First-principles data

compound & case & theory & remark & result \\
\hline
second transition state in the aqueous cleavage of the Sn-O bond of Sn(OH)3-OSi(OH)3 (a cluster model of a silicate of Sn) by HF with H3O⁺ & 3 further explicit waters, etchant at 1 mol/L, its parts already together, a path on which the metal first binds the new group; at this point: 2 H transfers & ωB97M-V/SMD//B3LYP-D4 & - & Wiberg index of the scissile Sn–O bond to the leaving group 0.40; central Sn atomic charge (IAO) 2.03 e; IAO partial charge of the leaving oxygen atom -0.94 e \\
Ru(10-10) surface carrying 26.2 adsorbed oxygen atoms per nm², with no termination before adsorption & removal of one surface atom as Ru(g), 0.92 nm^2 surface supercell & RPBE//r2SCAN+rVV10 & not checked against measurements; a rebuilt layer, which a real surface needn't reach; an upper bound; its electronic state is in doubt; r2SCAN+rVV10's magnetism here may be an artefact & ΔE_removal at the most favorable site found, with any ligands drawn from the surface 5.94 eV \\